Simulation summary

We ran r2SCAN+rVV10 on hexagonal CaP$_2$Sn$_2$ (P6$_3$/mmc, no. 194) and found that its electron mass (in the ab plane) is 0.28 m_e and its electron mass (along c) is 0.46 m_e.
We ran r2SCAN meta-GGA on cubic F$_6$GeMg (Fm-3m, no. 225) and found that its volume is 13.4 Å³/atom.
We ran r2SCAN meta-GGA on Sr2PdZn4Ga3 (P-4m2) and found that its energy of formation is -0.44 eV/atom.
When tetragonal In$_3$RuSc$_{12}$ (P4/mmm, no. 123) is calculated with r2SCAN meta-GGA, the magnetisation is 0.18 T and the spin polarisation at Fermi level is 55 %.
When Ca2PtAl4Ge2 (I4/mmm) is calculated with r2SCAN meta-GGA, the resistivity times mean free path along worst axis is 138 ×10⁻¹⁶ Ω m².
We ran r2SCAN+rVV10 on monoclinic HfNbSe$_4$ (C2/m, no. 12) and found that its unscreened plasma energy of free electrons is 3.24 eV, its least unscreened plasma energy over polarisations is 1.15 eV, its lowest plasmon is 20.05 eV, its sunlight absorbed by an opaque piece is 62 %, its daylight through a 10 nm film is 53 % and its width of hyperbolic range is 0.40 eV.
We ran r2SCAN meta-GGA on tetragonal Al$_3$CaLiN$_4$ (I4$_1$/a, no. 88) and found that its quadrupole coupling size (Ca) is 3.61 MHz and its highest NQR line (Ca) is 0.762 MHz.
When tetragonal AlIn$_2$Mg$_5$ (I4/mmm, no. 139) is calculated with r2SCAN meta-GGA, the width of hyperbolic range is 0.00 eV and the mean interband ε2 from 800 to 2500 nm is 55.
When tetragonal Rh$_9$Sn$_2$Ta (P4/mmm, no. 123) is calculated with r2SCAN meta-GGA, the reflectance (450 nm) is 62 %, the reflectance (550 nm) is 62 %, the reflectance (633 nm) is 61 % and the reflectance (650 nm) is 61 %.
When Ti2AgZn3 (P4/mmm) is calculated with r2SCAN meta-GGA, the log moment slope with log volume is 0.95 and the hydrostatic bulk modulus is 112 GPa.
We ran r2SCAN+rVV10 on NaTlNpCl5 (C2/c) and found that its sizes of spin moments (with spin-orbit coupling, Np) is 3.55 μB and its net spin moment (with spin-orbit coupling) is 3.88 μB per formula unit.
We ran r2SCAN meta-GGA on Sr2MgPt3Si4 (P-4m2) and found that its states at Fermi level with spin-orbit coupling is 0.39 per eV per atom.